{"compound": "aqueous wet-etch step in which water breaks the Ge-H bond of the germanium model cluster GeH(GeH₃)₂-H", "system": "in neat water with 4 additional explicit waters, direct route without adduct formation", "method": "ωB97M-V/C-PCM//B3LYP-D4", "remark": "this method missed its lab check", "ΔG of the reactant complex vs. separated reactants (25 °C) [kJ mol⁻¹]": 43.8, "ΔG‡ vs. separated reactants (Ge–O formation, Ge–H cleavage, 5 H transfers, 25 °C) [kJ mol⁻¹]": 205.6, "ΔG_PC relative to isolated reactants (T = 25 °C) [kJ mol⁻¹]": 40.7}
{"compound": "aqueous cleavage of the Ga-O bond of [Ga(H2O)5-OH2]³⁺ by water", "system": "microsolvated by 3 additional waters, water exchange in pure water", "method": "LC-ωPBE-D3(BJ)/SMD//B3LYP-D4", "remark": "this method missed its lab check; continuum solvation is poor at so high a charge", "ΔG of the reactant complex vs. separated reactants (25 °C) [kJ mol⁻¹]": -41.4, "free energy barrier to Ga–O bond breaking measured from the isolated reactants at 25 °C [kJ mol⁻¹]": 6.1, "ΔG_PC relative to isolated reactants (T = 25 °C) [kJ mol⁻¹]": -36.6}
{"compound": "Si–N bond cleavage in Si(OH)₃-NHSi(CH₃)₃ (a cluster model of SiCN) by F⁻ in aqueous solution", "system": "extra explicit waters: 3, etchant: 1 M, mechanism: associative", "method": "PBE0-D3(BJ)/SMD//B3LYP-D4", "remark": "this method missed its lab check", "ΔG of the reactant complex vs. separated reactants (25 °C) [kJ mol⁻¹]": 11.5, "Gibbs free energy of the first intermediate (adduct) relative to the separated reactants at 25 °C [kJ mol⁻¹]": 45.8, "Gibbs free energy of the second transition state (H transfer) relative to the separated reactants at 25 °C [kJ mol⁻¹]": 66.5, "Gibbs energy ΔG of the 2nd intermediate (addition complex) relative to the infinitely separated reactants at 25 °C [kJ mol⁻¹]": 53.8, "free energy of the third activated complex (H transfer) relative to the sum of the individual reactant free energies at 25 °C [kJ mol⁻¹]": 51.6, "Gibbs free energy of the third intermediate (adduct) relative to the separated reactants at 25 °C [kJ mol⁻¹]": 43.3}
{"compound": "Si–Si bond oxidation by HO₂⁻ in water at a Si(OH)F-Si edge site of the H-capped Si10 cage cluster modeling Si(100)", "system": "3 extra explicit H2O, [etchant] = 1 M, multistep oxidation pathway", "method": "ωB97M-V/C-PCM//B3LYP-D4", "remark": "this method missed its lab check", "ΔG of the reactant complex vs. separated reactants (25 °C) [kJ mol⁻¹]": -27.9, "free energy of the adduct intermediate relative to the isolated reactants at 25 °C [kJ mol⁻¹]": -40.5, "Gibbs free energy of TS2 (Si–O formation, Si–Si and O–O cleavage, H transfer) relative to the separated reactants at 25 °C [kJ mol⁻¹]": -15.3, "ΔG_PC relative to isolated reactants (T = 25 °C) [kJ mol⁻¹]": -542.7}
{"compound": "the aqueous cleavage of the Si-C bond of Si(OH)3-CH2SiH3 (a cluster model of SiC or SiCO) by OH⁻", "system": "6 further explicit waters, etchant at 1 mol/L, associative path", "method": "PBE0-D3(BJ)/SMD//B3LYP-D4", "remark": "this method missed its lab check", "ΔG of the reactant complex vs. separated reactants (25 °C) [kJ mol⁻¹]": -20.9, "free energy of the Si–O bond-forming transition state TS1 relative to the isolated reactants at 25 °C [kJ mol⁻¹]": 48.3, "free energy of the adduct intermediate relative to the isolated reactants at 25 °C [kJ mol⁻¹]": 32.2, "G_rel(TS2) at 25 °C (Si–C bond rupture and H transfer, separated reactants = 0) [kJ mol⁻¹]": 95.5, "ΔG_PC relative to isolated reactants (T = 25 °C) [kJ mol⁻¹]": -85.2}
{"compound": "the aqueous cleavage of the Ge-Si bond of Ge(SiH3)(OH)2-SiH3 (a cluster model of SiGe) by acid hydrolysis with H3O⁺", "system": "3 further explicit waters, etchant at 1 mol/L, direct path with no adduct", "method": "PBE0-D3(BJ)/SMD//B3LYP-D4", "remark": "this method missed its lab check; probably too high, as the hydronium must stay beside the bond", "ΔG of the reactant complex vs. separated reactants (25 °C) [kJ mol⁻¹]": 15.7, "free-energy barrier from the separated reactants at 25 °C for forming Ge–O and breaking Ge–Si with 3 H transfers [kJ mol⁻¹]": 185.3, "ΔG_PC relative to isolated reactants (T = 25 °C) [kJ mol⁻¹]": 9.4}
{"compound": "Si-O bond-breaking reaction in wet etching of borosilicate glass (modeled as a SiF₃-OB(OH)₂ cluster) by aqueous HF₂⁻", "system": "extra explicit waters: 3, etchant: 1 M, mechanism: associative", "method": "ωB97M-V/C-PCM//B3LYP-D4", "remark": "this method missed its lab check", "ΔG of the reactant complex vs. separated reactants (25 °C) [kJ mol⁻¹]": 16.6, "Gibbs free energy of the first intermediate (adduct) relative to the separated reactants at 25 °C [kJ mol⁻¹]": -29.7, "relative Gibbs energy of TS2 (Si-O formation and H transfer, 25 °C, separated reactants = 0) [kJ mol⁻¹]": -10.7, "Gibbs energy ΔG of the 2nd intermediate (addition complex) relative to the infinitely separated reactants at 25 °C [kJ mol⁻¹]": -21.4, "TS3 Gibbs energy vs. free reactants (2 H transfers, 25 °C) [kJ mol⁻¹]": -16.6, "Gibbs free energy of the third intermediate (adduct) relative to the separated reactants at 25 °C [kJ mol⁻¹]": -25.3}
{"compound": "SiH₂F-SiH₃ + HO₂⁻ reaction in water (Si–Si bond oxidation, silicon cluster model)", "system": "3 extra explicit H2O, [etchant] = 1 M, multistep oxidation pathway", "method": "LC-ωPBE-D3(BJ)/SMD//B3LYP-D4", "remark": "this method missed its lab check", "ΔG of the reactant complex vs. separated reactants (25 °C) [kJ mol⁻¹]": 21.9, "Gibbs free energy of the first intermediate (adduct) relative to the separated reactants at 25 °C [kJ mol⁻¹]": 11.4, "Gibbs energy of the second transition state relative to the separated reactants (Si-O forms and Si-O breaks, 25 °C) [kJ/mol]": 22.0, "Gibbs energy ΔG of the 2nd intermediate (addition complex) relative to the infinitely separated reactants at 25 °C [kJ mol⁻¹]": -31.3, "Gibbs energy of the third transition state relative to the separated reactants (Si-O forms, Si-Si breaks and O-O breaks, 25 °C) [kJ/mol]": 20.9, "ΔG_PC relative to isolated reactants (T = 25 °C) [kJ mol⁻¹]": -550.7}
{"compound": "cleavage of the Ge–O bond by HCl in water for the GeCl₃-OGeH₃ cluster model of GeO₂", "system": "3 more waters included explicitly, 1 mol dm⁻³ etchant with its components already associated, proceeds associatively", "method": "ωB97M-V/SMD//B3LYP-D4", "remark": "this method missed its lab check", "ΔG of the reactant complex vs. separated reactants (25 °C) [kJ mol⁻¹]": 28.4, "free energy of the Ge–Cl bond-forming transition state TS1 relative to the isolated reactants at 25 °C [kJ mol⁻¹]": 41.4, "Gibbs free energy of the first intermediate (adduct) relative to the separated reactants at 25 °C [kJ mol⁻¹]": 35.4, "Gibbs free energy of the second transition state (H transfer) relative to the separated reactants at 25 °C [kJ mol⁻¹]": 41.7, "Gibbs energy ΔG of the 2nd intermediate (addition complex) relative to the infinitely separated reactants at 25 °C [kJ mol⁻¹]": 38.9, "free energy of the third transition state (Ge-O bond breaking) with respect to the isolated reactants at 25 °C [kJ mol⁻¹]": 52.2}
{"compound": "breaking of the Si-Si bond by HF in aqueous solution (SiGe modeled as the cluster SiH₂(OH)-Si(SiH₃)₂GeH₃)", "system": "extra explicit waters: 3, etchant: 1 M, mechanism: associative", "method": "r²SCAN-D4/SMD//B3LYP-D4", "remark": "this method missed its lab check", "ΔG of the reactant complex vs. separated reactants (25 °C) [kJ mol⁻¹]": 18.6, "free energy of TS1 with respect to the isolated reactants at 25 °C (Si–F formation with 2 H transfers) [kJ mol⁻¹]": 49.0, "Gibbs free energy of the first intermediate (adduct) relative to the separated reactants at 25 °C [kJ mol⁻¹]": 44.1, "Gibbs free energy ΔG at 25 °C of the second transition state, in which the Si–Si bond breaks, referenced to infinitely separated reactants [kJ mol⁻¹]": 57.4, "ΔG of the second intermediate vs. separated reactants (bond broken, new group bound to the center, 25 °C) [kJ mol⁻¹]": 41.2, "ΔG_PC relative to isolated reactants (T = 25 °C) [kJ mol⁻¹]": -72.7}
{"compound": "the aqueous cleavage of the Si-N bond of Si(OH)3-NHSiH3 (a cluster model of silicon nitride) by water (helped by H2SO4)", "system": "3 further explicit waters, etchant at 1 mol/L, its parts already together, associative path", "method": "ωB97M-V/C-PCM//B3LYP-D4", "remark": "this method missed its lab check", "ΔG of the reactant complex vs. separated reactants (25 °C) [kJ mol⁻¹]": 20.8, "free energy of the adduct intermediate relative to the isolated reactants at 25 °C [kJ mol⁻¹]": -4.5, "ΔG(separated reactants → TS2) for Si–N bond cleavage with transfer of hydrogen at 25 °C [kJ mol⁻¹]": 22.2, "ΔG_PC relative to isolated reactants (T = 25 °C) [kJ mol⁻¹]": -30.6}
{"compound": "Ge(OH)₃-OSi(OH)₃ + F⁻(aq) (Ge–O cleavage, SiGe oxide cluster model)", "system": "extra explicit waters: 3, etchant: 1 M, mechanism: associative", "method": "PBE0-D3(BJ)/SMD//B3LYP-D4", "remark": "this method missed its lab check", "ΔG of the reactant complex vs. separated reactants (25 °C) [kJ mol⁻¹]": -11.9, "free energy of the Ge–F bond-forming transition state TS1 relative to the isolated reactants at 25 °C [kJ mol⁻¹]": 4.5, "free energy of the adduct intermediate relative to the isolated reactants at 25 °C [kJ mol⁻¹]": -9.4, "Gibbs free energy change ΔG on going from the separated reactants to the second TS (Ge–O scission) at 25 °C [kJ mol⁻¹]": 45.5, "ΔG_PC relative to isolated reactants (T = 25 °C) [kJ mol⁻¹]": -1.9}